triclinic H2Pb3O3I2 in P-1, V_{I}⁰ defect (1-fold site), 40-atom simulation cell
functional: DFT-r2SCAN
calculated max. energy gap near EF: 1.747 eV
calculated HOMO-LUMO energy gap ΔEHL: 0.616 eV

tetragonal SiGeO4 in I-4
functional: RS-DDH
median optical excitation energy: 16.60 eV

moganite (silicon(IV) oxide), Zn_{Si} defect (site 2 of 2), 1 out of 18
functional: DFT (LDA)
M_tot per cell: 2 μB
maximum site-projected spin moment: 0.412 μB

orthorhombic Pb4Se3Te in Cmmm, Pb_{i}⁰ defect, 32-site supercell, all Δμ = 0 relative to the elemental phases
functional: optB88-vdW
energy of formation: 2.43 eV

V2CrS6 in C2/m
functional: DFT-r2SCAN
remark: doubtful: it includes the strain energy of another functional's geometry
E_form: -0.94 eV atom⁻¹

monoclinic Na3Tl2Br5 in C2/m
functional: DFT (LDA)
calculated max. energy gap near EF: 3.201 eV
calculated HOMO-LUMO energy gap ΔEHL: 3.201 eV

(100) tetragonal Na2TlPS4 surface in I-42m, slab thickness = 14.1 Å
functional: DFT-HSE06
γ_surf: 0.25 J m-2

CuAg2O in C2/m
functional: MACE-MPA-0 (machine-learned potential)
mean atomic volume: 14.1 Å3/atom

ScZrIn, (100) surface slab, with a thickness of about 8 Å
functional: DFT-r2SCAN
work function φ: 3.01 eV

(001) monoclinic PdAu3Sn6 surface in P2_1/c, slab thickness = 14.4 Å
functional: DFT-PBEsol
DOS within ~0.2 eV of EF: 0.419 states/eV per atom

orthorhombic Mg5BeNiO8 in Immm
functional: AK13
average ε∞: 3.529
zero-frequency electronic refractive index (directional average): 1.879

rhombohedral Na2AgSbCl6 in R3
functional: HSEsol+SOC
calculated max. energy gap near EF: 2.899 eV
calculated HOMO-LUMO energy gap ΔEHL: 2.899 eV

dolomite-type BaB2SnO6, Nb_{Sn} defect, 1 out of 4
functional: AM05
remark: doubtful: it includes the strain energy of another functional's geometry
ΔE_sub: -2.55 eV

tetragonal Mo6PtNi in P4/mmm, Nb_{Mo} defect (next to 8 Mo and 4 Ni), 1 out of 24
functional: HSE03
DOS within ~0.4 eV of EF: 0.745 states/eV per atom

Ru3Co3Rh2 in Pmm2
functional: DFT-r2SCAN
mean Co–neighbor distance (12 nearest neighbors): 2.611 angstrom

cubic Ni4CuIn in F-43m, N_{i}⁰ defect, 24-site supercell, all Δμ = 0 relative to the elemental phases
functional: DFT-r2SCAN
remark: not the ground state; doubtful
energy of formation: 1.11 eV

La3Pt4Zn2Cd2 in Imm2
functional: vdW-DF-cx
DOS within ~0.4 eV of EF: 0.532 states/eV per atom

(001) orthorhombic ZrRh8Sb2 surface in Immm, slab thickness = 6.1 Å
functional: DFT-HSE06
DOS within ~0.2 eV of EF: 0.759 states/eV per atom

HfSHBr in R3m
functional: MS1
electron effective mass m*: 0.81 m₀

(100) tetragonal PtNi3 surface in I4/mmm, slab thickness = 5.4 Å
functional: r2SCAN+rVV10
DOS within ~0.2 eV of EF: 1.269 states/eV per atom
spin polarization around the Fermi energy: -78.67 %
maximum site-projected spin moment: 0.975 μB

(010) monoclinic ScBi2AlO6 surface in P2_1/c, slab thickness = 8.4 Å
functional: DFT-PBEsol
EA: 3.32 eV

(001) monoclinic Ca3Ag2F8 surface in P2/m, slab thickness = 9.6 Å
functional: DFT-PBEsol
ionization potential: 6.18 eV

orthorhombic TaIrSi in Pnma, Ir_{Si}⁰ defect, 24-atom simulation cell
functional: DFT-r2SCAN
DOS within ~0.4 eV of EF: 0.361 states/eV per atom

W4Ge3Si5 in Amm2
functional: DFT-HSE06
remark: doubtful: it includes the strain energy of another functional's geometry
E_form: -0.18 eV atom⁻¹

LuPb2 in I4/mmm, (100) surface, 11.5 Å film
functional: r2SCAN+SOC
work function φ: 3.57 eV

monoclinic Ag2In2STe3 in C2, P_{S} defect, 1 out of 4
functional: r2SCAN+rVV10
ΔE_sub: 1.60 eV

CsVP2S7 in C2
functional: PBEsol+DMFT
largest persistent d-electron local moment in the paramagnet: 2.053 μB
maximum equal-time d-shell moment: 2.356 μB

tetragonal RhPdGa in I4mm, Pd_{Ga}⁰ defect, 27-atom simulation cell
functional: r2SCAN+SOC
DOS within ~0.4 eV of EF: 0.717 states/eV per atom

orthorhombic Li2FeCoO4 in Imm2
functional: DFT-PBEsol
net magnetic moment μ: 0.12 μB/atom

tetragonal CoNi6Cu in P4/mmm, Zn_{Ni} defect (next to 4 Co and 8 Ni), 1 out of 24
functional: r2SCAN+rVV10
DOS within ~0.4 eV of EF: 0.974 states/eV per atom
spin polarization around the Fermi energy: -68.83 %
M_tot per cell: 22.36 μB
maximum site-projected spin moment: 2.062 μB

monoclinic CdZnO2 in P2, Ga_{Cd} defect (site 2 of 2), 1 out of 6
functional: BEEF-vdW
ΔE_sub: -1.33 eV

tetragonal Nb8Pt in I4/mmm
functional: DFT-HSE06
remark: doubtful: it includes the strain energy of another functional's geometry
E_form: -0.24 eV atom⁻¹